Simulation summary

Crystal, Space group, System, Functional, Remark, Result
parallel bilayer of MoSi2N4 midway between AbBcBbA BcCaCcB and AbBcBbA CaAbAaC stacking, -, "sites lettered from the bottom, anions in capitals, doped by two symmetric gates, carriers at 300 K, atoms held fixed", LDA, not checked against measurements, electronic free energy relative to AbBcBbA BcCaCcB stacking with 3×10¹³ holes per cm² 9.84 meV per unit cell; electronic free energy relative to AbBcBbA BcCaCcB stacking with 1×10¹³ holes per cm² 9.89 meV per unit cell; electronic free energy relative to AbBcBbA BcCaCcB stacking with 0.3×10¹³ holes per cm² 9.82 meV per unit cell; electronic free energy relative to AbBcBbA BcCaCcB stacking with no carriers 9.75 meV per unit cell; electronic free energy relative to AbBcBbA BcCaCcB stacking with 0.3×10¹³ electrons per cm² 9.82 meV per unit cell; electronic free energy relative to AbBcBbA BcCaCcB stacking with 1×10¹³ electrons per cm² 9.85 meV per unit cell
HNEt2 adsorbed on amorphous HfO2 with 6.7 OH per nm², -, "coverage 0.84 per nm², intact", r2SCAN+rVV10, "one small patch, and a learned potential made the glass", adsorbate net charge from Bader analysis 0.05 e; shift in the local vacuum level above the surface upon adsorption -0.40 eV
"La,Ge-codoped polar orthorhombic (Pca2_1) ZrO₂ with La on 6.25% and Ge on 3.12% of the cation sites and compensating vacancies on 1.56% of the O sites", -, "stress-free, one quasi-random Zr29La2GeO63 cell, single domain, axis 1 the long one and 3 along the polarization as counted from fluorite", LDA, "not checked against measurements; uncertain, as one strain is very soft", piezoelectric strain coefficient d33 -2.8 pm/V; piezoelectric strain coefficient d31 1.0 pm/V; piezoelectric strain coefficient d32 -2.7 pm/V; piezoelectric strain coefficient d15 7.5 pm/V; piezoelectric strain coefficient d24 11.3 pm/V
gaseous C4H7O (SMILES [CH]1CCCO1), -, -, ωB97M-V//ωB97X-D3(BJ), not checked against measurements, adiabatic IE 6.13 eV
cuprite (cuprous oxide), -, "Zn_Cu center, charge +1", r²SCAN, such values missed their lab check, "initial-state chemical shift of the O 1s binding energy with respect to the defect-free host, averaged over 2 atoms located 1.9 Å from the center of the defect 0.86 eV; initial-state O 1s BE shift vs. pristine bulk (one atom, 3.5 Å from defect center) 0.59 eV"
hexagonal LaPPd, P6₃/mmc, r2SCAN structure, r²SCAN, -, "specific Sharvin conductance, (0001) plane 0.0600 ×10¹⁵ S/m²; specific Sharvin conductance, (10-10) plane 0.127 ×10¹⁵ S/m²; specific Sharvin conductance, (11-20) plane 0.126 ×10¹⁵ S/m²; specific Sharvin conductance, (10-11) plane 0.119 ×10¹⁵ S/m²"
Ga dangling bond (backed by three N) with Ge in place of the Ga near the interface of SiO2 on the polar faces of GaN, -, "0.7 Å into the GaN from interface 1, the Ga face, (0001), of GaN against SiO2", HISS, one site in one model; a hybrid's energy for a metal is a doubtful reference; not checked against measurements, passivation reaction energy (negative if exothermic) exchanging atoms with Ge and α-Ga (Fermi level at mid-gap of GaN) 1.3 eV
reaction CNH2* → NH2* + C* on Si-terminated TiSi(210) (axes b < c < a), -, -, harmonic transition-state theory on r2SCAN+rVV10//rev-vdW-DF2, the same calculation in rev-vdW-DF2 missed its lab check on barriers, log10(kf/s⁻¹) at 200 °C -5.2; log10(kf/s⁻¹) at 300 °C -1.9; log10(kf/s⁻¹) at 400 °C 0.4
vapor-phase CF₃CF₂CH₃ splitting into neutral C₂F₅ and CH₃ fragments, -, "parent molecule: 1,1,1,2,2-pentafluoropropane", ωB97M-V//ωB97X-D3(BJ), not checked against measurements, BDE(0 K) 4.28 eV
"lone Mo adatom on a suspended h-BN sheet, one layer thick, with a tetravacancy of one N and its three neighbours, its 6 edge atoms replaced by O", -, -, RPBE on r2SCAN+rVV10 geometries, not checked against measurements; the top is a crossing of two electronic states; assumes that the spin changes freely, energy barrier for passing through the monolayer from the landing site 1.30 eV
a-InGaZnO (In:Ga:Zn = 2:1:2) with one O atom replaced by F, -, mean over sites, DD-PBE0, a learned potential made the glass; not checked against measurements; the sites that gave a value needn't be typical, "energy of reaction of ½F₂ with the oxygen vacancy of charge 0 to give a filled site of charge +1 (Fermi level at the bottom of the conduction band, negative if energetically favourable) -4.16 eV"
SeCl(g) + e⁻ → Se⁻(g) + Cl(g), -, -, B2GP-PLYP-D3(BJ)//ωB97X-D3(BJ), not checked against measurements, minimum energy thermochemically required for the reaction at 0 K 0.68 eV
"surface reaction HCl(ads) → Cl(ads) + H(ads) on tetragonal MoSi₂(112) (Si-terminated, O precoverage 14.5 nm⁻²)", -, 1.24 nm² cell, harmonic transition-state theory on RPBE//rev-vdW-DF2, "the surface itself rearranges; the layer has a lower arrangement that the search missed; the layer rearranges into a higher form than its reference, and a lower one may exist; may include a further rebuilding of the surface", log10(kf/s⁻¹) at 200 °C 2.5; log10(kf/s⁻¹) at 300 °C 4.0; log10(kf/s⁻¹) at 400 °C 5.1
parallel bilayer of GaSe-type AlS on H-MoTe2 in AbA AbbA stacking, -, "sites lettered from the bottom, anions in capitals, strained to a common lattice", optB86b-vdW, not checked against measurements; sensitive to the choice of valence shells, energy relative to AbA BccB stacking 69.24 meV per unit cell; van der Waals gap (distance between facing atomic planes) 3.941 Å
amorphous SiO₂ with 4.1 OH/nm², -, "reaction [C4H10O2Si]H* + Ru(EtCp)2 → [C4H10O2Si]Ru(EtCp)* + EtCpH (Ru(EtCp)2 = bis(ethylcyclopentadienyl)ruthenium) at a full inhibitor layer of butyltrihydroxysilane (bound by Si(nBu)(OH)3 + H* → SiC4H11O2* + H2O; 2.8 per nm²), less one molecule per cell,, 1.45 nm² cell", HSE06-D3(BJ)//r2SCAN+rVV10, not checked against measurements; one patch of a glass that a learned potential made; the separated products may be too high; the slab has a lower form, reaction energy from the separated reactants to the separated products 1.84 eV
clean (0001) surface of ruthenium, -, "MoCl5 adsorbed on a full inhibitor layer of butanethiol (bound by BuSH → C4H9S* + ½ H2; 5.7 per nm²), 1.57 nm² cell", transition-state theory on rev-vdW-DF2//r2SCAN+rVV10, "not checked against measurements; each molecule is taken to wait as the bound ion; the adsorbed precursor is ionized, so this holds only at about one per cell; with estimated vibrations", kB T² d ln k_des/dT for molecular desorption at 400 °C 1.18 eV; decadic logarithm of the molecular desorption rate constant in s⁻¹ at 250 °C 5.4; decadic logarithm of the molecular desorption rate constant in s⁻¹ at 400 °C 8.0; decadic logarithm of the molecular desorption rate constant in s⁻¹ at 550 °C 9.6
the gas-phase abstraction Ir(MeCp)(cod) + H → Ir(cyclo[C(CH2)CHCHCHCH])(cod) + H2, -, "cod: 1,5-cyclooctadiene", transition-state theory with Eckart tunneling on ωB97M-V//ωB97X-D3(BJ), not checked against measurements, log10 of the bimolecular rate constant in cm³/(molecule·s) at 100 °C (high-pressure limit) -15.2; log10 of the bimolecular rate constant in cm³/(molecule·s) at 200 °C (high-pressure limit) -14.4; log10 of the bimolecular rate constant in cm³/(molecule·s) at 300 °C (high-pressure limit) -13.8; log10 of the bimolecular rate constant in cm³/(molecule·s) at 400 °C (high-pressure limit) -13.4
tetragonal CaGe₂Pt₂, P4/nmm, -, GGA-PBEsol, not checked against measurements; the lattice has imaginary phonons at 295 K in one or more functionals, "ρ₀λ product along a (constant mean free path approximation) 9.24 ×10⁻¹⁶ Ω m²; resistivity–mean free path product for transport along c, constant-λ approximation 75.9 ×10⁻¹⁶ Ω m²; product of bulk resistivity and electron mean free path, averaged over current directions, with constant mean free path 13.1 ×10⁻¹⁶ Ω m²"
amorphous InGaZnO4 of low density (4.75 g/cm³), -, "O atom (bonded to 3 In; 3.12 Å from the defect) at an O vacancy holding one H (charge +1; as H on metal; the missing O was bonded to 2 In, 1 Ga and 1 Zn; nearest metals Zn at 2.1 Å, Ga at 2.2 Å, In at 2.6 Å, In at 2.7 Å and Ga at 3.3 Å)", HSE06 on r2SCAN geometries, such values missed their lab check; a learned potential made the glass, ¹⁷O C_Q 5.51 MHz
amorphous Al₂O₃ with 7.2 OH/nm², -, "reaction [C2H2N3]* + Mo(CO)6 → [C2H2N3]Mo(CO)5* + CO at a full inhibitor layer of 1,2,4-triazole (bound by triazole + OH* → C2H2N3* + H2O; 2.7 per nm²), less one molecule per cell,, 1.11 nm² cell", optB88-vdW//r2SCAN+rVV10, not checked against measurements; an unconfirmed saddle; one patch of a glass that a learned potential made; the slab has a lower form, ΔE‡ relative to the separated reactants 0.71 eV; reaction barrier from the adsorbed state 1.47 eV
an O vacancy holding two H in amorphous In-Ga oxide (In:Ga = 2:1), -, mean over sites, DD-PBE0 + transition-state theory with r2SCAN prefactors, a learned potential made the glass; not checked against measurements; in r2SCAN it would probably ionise first at most sites, "log10 of the hop rate (s⁻¹) for the lowest-barrier H jump between metal atoms, charge state 0, 100 °C 0.8; log10 of the hop rate (s⁻¹) for the lowest-barrier H jump between metal atoms, charge state 0, 250 °C 4.3; log10 of the hop rate (s⁻¹) for the lowest-barrier H jump between metal atoms, charge state 0, 400 °C 6.3"
perovskite SrTiO3 with 1 Hf for Ti in 4 formula units, -, "(111) film at 0% biaxial strain, space group P1, pseudocubic axes a ≤ b ≤ c, single domain at 0 K and fixed strain", LDA, "the same calculation in r2SCAN+rVV10 missed its lab check; for one orientation of the dopants; the cell is polar, so this may be a frozen ferroelectric's response; r2SCAN+rVV10 missed a lab check of how strain shifts anatase's soft mode; omits the quantum motion that keeps real SrTiO3 non-polar", "out-of-plane polarization change ΔP⊥ under a field of 1 MV/cm applied in the softer sense 15.46 μC/cm²; stored energy density U (E = 1 MV/cm, out of plane, softer polarity) 5.19 J/cm³"
β-silicon nitride, -, "Er_Si center, charge -1, no free-carrier scattering, 1e20 defects/cm³", HSE06 (partly with r2SCAN force constants) + T-matrix and Boltzmann transport, the same calculation in r2SCAN missed its lab check on dopants that give free carriers; the defect's scattering is probably a little low; this method makes the pure crystal's conductivity far too high, avg. phonon-defect relaxation rate 1/τ_def (f = 2 THz) 56 ns⁻¹; avg. phonon-defect relaxation rate 1/τ_def (f = 3 THz) 560 ns⁻¹; avg. phonon-defect relaxation rate 1/τ_def (f = 4 THz) 230 ns⁻¹; avg. phonon-defect relaxation rate 1/τ_def (f = 6 THz) 180 ns⁻¹; avg. phonon-defect relaxation rate 1/τ_def (f = 8 THz) 190 ns⁻¹; avg. phonon-defect relaxation rate 1/τ_def (f = 12 THz) 160 ns⁻¹
CH₂CCCH₂CHC on Ir(211), -, -, rev-vdW-DF2, this method missed its lab check, formation energy w.r.t. CH₄(g) + H₂(g) 4.80 eV